borophosphosilicate glass with three B and two P to 14 Si (modelled as Si28B6P4O75), one NH3 molecule, at one cell's bottleneck, in a ring of 5 Si, 1 B, 1 P and 7 O atoms, centred 2.14 Å from the nearest atom of the undisturbed glass, closest contact H to O 2.12 Å by rev-vdW-DF2 on r²SCAN+rVV10 geometries (remark: not checked against measurements; the glass is a bond-switching model; a lower path may be missing) → activation energy for permeation, from the gas phase to the top of the easiest path through the glass 0.41 eV, energy barrier for diffusion along the easiest path through the glass (highest point minus lowest-energy site) 1.39 eV
compacted amorphous SiO2, one N2 molecule by r²SCAN+rVV10 (remark: not checked against measurements; the glass is a bond-switching model) → 5-cell median of the bottleneck energy on the easiest permeation path through the glass, relative to the permeant in vacuum 2.02 eV, activation energy for permeation with ZPE correction (peak of the most favourable route through the glass, measured from the free gas, median across 5 cells) 2.09 eV, diffusion energy barrier ΔE_diff (top of the easiest pathway through the glass, with the lowest-energy site as zero), median value for 5 cells 1.99 eV, median ZPE-corrected diffusion barrier over 5 cells, from the most stable site to the highest point of the easiest path through the amorphous network 2.01 eV
AlN glass, one Ne atom, diffusion bottleneck in one simulation cell, ring of 4 Al + 4 N, center 1.24 Å from the nearest unperturbed host atom, closest contact d(Ne–Al) = 1.94 Å by r²SCAN on r²SCAN+rVV10 geometries (remark: not checked against measurements; a learned potential made the glass; bonds of the glass change) → activation energy for permeation, from the gas phase to the top of the easiest path through the glass 4.19 eV, energy barrier for diffusion along the easiest path through the glass (highest point minus lowest-energy site) 3.66 eV
amorphous hydrogenated carbon (a-C:H) containing 36 at.% hydrogen (C96H54 model), one H2O molecule, in one cell's bottleneck window, ringed by 24 C atoms, centered 1.65 Å from the nearest glass atom before guest insertion, minimum H–C separation 1.77 Å by PBE0-D3(BJ) on r²SCAN+rVV10 geometries (remark: not checked against measurements; the glass is a bond-switching model; for the intact gas, which may also react with the glass) → activation energy for permeation, from the gas phase to the top of the easiest path through the glass 0.59 eV, energy barrier for diffusion along the easiest path through the glass (highest point minus lowest-energy site) 1.08 eV
Si27C18O45H54 model of organosilicate glass (SiCOH) with a methyl-to-silicon ratio of 2:3, one H2 molecule, single-cell bottleneck, center-to-nearest-atom distance 1.9 Å in the pristine glass, closest gas–glass approach 2.34 Å between H and H by rev-vdW-DF2 on r²SCAN+rVV10 geometries (remark: not checked against measurements; the glass is a bond-switching model) → activation energy for permeation, from the gas phase to the top of the easiest path through the glass 0.01 eV, energy barrier for diffusion along the easiest path through the glass (highest point minus lowest-energy site) 0.15 eV
amorphous SiO2 with one OH group to six Si (modelled as Si36O75H6), one HCl molecule by r²SCAN on r²SCAN+rVV10 geometries (remark: not checked against measurements; the glass is a bond-switching model; in some cells the top is approximate, as no saddle converged, or a lower path may be missing) → 5-cell median of the bottleneck energy on the easiest permeation path through the glass, relative to the permeant in vacuum 1.00 eV, diffusion energy barrier ΔE_diff (top of the easiest pathway through the glass, with the lowest-energy site as zero), median value for 5 cells 1.19 eV
a-SiOCN containing 11 at.% H (Si40O40N18C10H14 cell), one N2 molecule by PBE0-D3(BJ) on r²SCAN+rVV10 geometries (remark: not checked against measurements; the glass is a bond-switching model; for the intact gas, which may also react with the glass) → 5-cell median of the bottleneck energy on the easiest permeation path through the glass, relative to the permeant in vacuum 0.83 eV, diffusion energy barrier ΔE_diff (top of the easiest pathway through the glass, with the lowest-energy site as zero), median value for 5 cells 1.15 eV
organosilicate glass (SiCOH) with one methyl group to three Si (modelled as Si30C10O55H30), one N2 molecule, at one cell's bottleneck, centred 2.17 Å from the nearest atom of the undisturbed glass, closest contact N to H 2.44 Å by r²SCAN+rVV10 (remark: not checked against measurements; the glass is a bond-switching model; what the saddle joins is unconfirmed; the barrier is only a lower bound for its path) → activation energy for permeation, from the gas phase to the top of the easiest path through the glass 0.40 eV, energy barrier for diffusion along the easiest path through the glass (highest point minus lowest-energy site) 0.66 eV, zero-point contribution to the permeation barrier 0.04 eV
amorphous SiCN:H dielectric whose H atomic fraction is 21% (represented by Si46N32C26H28), one NO molecule, at the bottleneck of a single glass model, ring made of 9 Si, 4 C and 5 N, centered 1.43 Å from the nearest atom of the undeformed glass, closest gas–glass pair N–H at 1.84 Å by r²SCAN+rVV10 (remark: not checked against measurements; the glass is a bond-switching model; the search can miss sites where the gas takes an electron or reacts; for the intact gas, which may also react with the glass) → activation energy for permeation, from the gas phase to the top of the easiest path through the glass 1.82 eV, energy barrier for diffusion along the easiest path through the glass (highest point minus lowest-energy site) 1.98 eV, zero-point contribution to the permeation barrier 0.06 eV
SiCO glass without hydrogen (carbon content 9 at.%, represented by Si42C10O64), one Xe atom, bottleneck geometry for a single cell: centre to nearest atom of the empty glass 2.31 Å, ring composition 7 Si and 7 O, shortest guest–glass separation Xe···O 2.70 Å by r²SCAN+rVV10 (remark: not checked against measurements; the glass is a bond-switching model) → activation energy for permeation, from the gas phase to the top of the easiest path through the glass 2.65 eV, energy barrier for diffusion along the easiest path through the glass (highest point minus lowest-energy site) 3.07 eV, zero-point contribution to the permeation barrier 0.02 eV
organosilicate glass (SiCOH) with one methyl group to each Si (modelled as Si22C22O33H66), one HCl molecule, at one cell's bottleneck, centred 1.46 Å from the nearest atom of the undisturbed glass, closest contact H to H 2.29 Å by r²SCAN+rVV10 (remark: not checked against measurements; the glass is a bond-switching model; the top is approximate, as no saddle converged) → activation energy for permeation, from the gas phase to the top of the easiest path through the glass 0.03 eV, energy barrier for diffusion along the easiest path through the glass (highest point minus lowest-energy site) 0.45 eV, zero-point contribution to the permeation barrier 0.04 eV
organosilicate glass (SiCOH) with 25% of its bridges as Si-CH2-Si (Si32C16O48H32 model), one Kr atom, at the bottleneck of one simulation cell, in a ring of 10 Si, 3 C and 7 O atoms, centered 1.6 Å from the nearest atom of the unperturbed glass, shortest contact Kr–H 2.42 Å by rev-vdW-DF2 on r²SCAN+rVV10 geometries (remark: not checked against measurements; the glass is a bond-switching model) → activation energy for permeation, from the gas phase to the top of the easiest path through the glass 1.60 eV, energy barrier for diffusion along the easiest path through the glass (highest point minus lowest-energy site) 1.88 eV